Simulation summary

DFT-r2SCAN run on AgCuNi2Ti8 (I4/mmm) finished: polycrystalline shear wave velocity = 3.035 km/s, Debye characteristic temperature from elastic data = 407.5 K
r2SCAN-L run on LaIrSbO6 (P312), neutral O vacancy, 27-atom cell finished: N(E) within ~0.4 eV of E_F = 0.351 states/eV per atom, spin polarization around the Fermi energy = -45.17 %, total spin magnetic moment of the cell = 3 μB, largest atomic spin magnetic moment = 0.671 μB
DFT-PBEsol run on (001) HfY2O5 surface (Cmcm), 5.4 Å thick film finished: E_vac − E_CBM = 1.45 eV
HSE12 run on V (Im-3m), (111) surface, 12.0 Å film finished: work function = 3.99 eV; vs experimental value: V (Im-3m): work function = 4.44 eV (contact potential)
OFR2 run on PtTe2 (P-3m1), Pb substituting for Pt, 1 in 9 finished: N(E) within ~0.4 eV of E_F = 0.409 states/eV per atom
DFT-PBEsol run on Zn5Pd6Hf (Cmmm) finished: Debye characteristic temperature from elastic data = 319.6 K
DFT-PBEsol run on (100) GaZn3Pt4 surface (I4/mmm), 6.0 Å thick film finished: surface energy = 1.75 J/m2
r2SCAN+SOC run on (100) ZnPt2SrGe surface (I-4m2), 10.8 Å thick film finished: work function = 3.86 eV
MS-B86bl run on Zn4O3S (I-42m) finished: calculated largest energy gap near the Fermi level = 1.032 eV, calculated highest occupied to lowest unoccupied eigenvalue gap = 1.032 eV
rVV10 run on HfSnSe3 (P-1), bismuth incorporated on the hafnium sublattice, substituted fraction x = 1/6 finished: substitution energy = 2.53 eV
PBEsol+DMFT run on VFe2Sn3 (Cmmm) finished: max. long-lived d moment (PM state) = 1.819 μB, maximum equal-time d-shell moment = 2.319 μB
DFT-PBEsol run on In3Zn4La2Mg (C222), gold incorporated on the indium sublattice (4-fold site), substituted fraction x = 1/9 finished: N(E) within ~0.4 eV of E_F = 0.470 states/eV per atom
DFT-r2SCAN run on Co3Y (C2/m), neutral cobalt vacancy (site 1 of 3), 36-atom simulation cell, Y-rich chemical potentials (remark: doubtful) finished: formation enthalpy = 1.71 eV
SOGGA11 run on Pd3Sr2P3 (Immm), yttrium incorporated on the strontium sublattice (next to 6 P and 8 Pd), substituted fraction x = 1/8 finished: N(E) within ~0.4 eV of E_F = 0.373 states/eV per atom
DFT-HSE06 run on Na2PtS2 (Immm), (010) surface, 16.5 Å film finished: calculated band gap E_g = 0.97 eV
optB86b-vdW run on Al2TaHf3C2 (P3m1), neutral carbon self-interstitial, 32-atom host supercell finished: N(E) within ~0.4 eV of E_F = 0.340 states/eV per atom
DFT-r2SCAN run on IrCu3 (P63/mmc) finished: unit cell dimension a = 5.189 Å, lattice parameter c = 4.204 Å
DFT-PBEsol run on suredaite (SnPbS3), (010) face, 3.9 Å thick film finished: calculated band gap E_g = 2.25 eV; vs experimental value: bulk SnPbS3 (orthorhombic, Pnma): band gap = 1.05 eV
LAK run on MoAlZrN3 (I4mm), sulfur incorporated on the nitrogen sublattice (next to 4 Al, 1 Mo and 1 Zr), 6.67% S doping finished: N(E) within ~0.4 eV of E_F = 0.353 states/eV per atom
MACE-MPA-0 (machine-learned potential) run on ZnMgCd2O4 (P1) finished: Voigt–Reuss–Hill shear modulus = 29.04 GPa, modulus of elasticity (Hill average) = 79.59 GPa, frequency of the highest optical mode at Γ in the computed cell = 506.6 1/cm, E_mix (ref. CdZnO2 and CdMgO2, both Cm) = -1.814 meV atom⁻¹, Hill-averaged Poisson ratio = 0.370, polycrystalline longitudinal sound velocity = 5.095 km/s
HISS run on InMnF3 (C2/m), (100) surface, 16.2 Å film (remark: not the ground state) finished: VBM depth below vacuum = 6.13 eV
DFT-r2SCAN run on Ga5IrU (P4/mmm), aluminum incorporated on the gallium sublattice (12-fold site), substituted fraction x = 1/20 finished: unit cell dimension a = 4.313 Å, lattice parameter c = 6.669 Å, average distance from the dopant site to its 12 nearest neighbors = 2.961 Å, change in average atomic volume = -0.012 %
DFT-HSE06 run on (11-20) CuNi3Ca2Si2 surface (P3m1), 4.0 Å thick film finished: calculated band gap E_g = 0.00 eV
DFT-r2SCAN run on (10-11) Al4Cu2Fe surface (R-3m), 10.5 Å thick film finished: work function = 4.06 eV